V<sub>3</sub>FeMn<sub>2</sub>Ge<sub>2</sub>N<sub>2</sub> (Fmm2); PBEsol (remark: doubtful); mean bond length at the V site for 2-fold coordination 1.950 Å
VFeMnGeN (Fmmm); PBEsol (remark: doubtful); mean bond length at the V site for 2-fold coordination 1.959 Å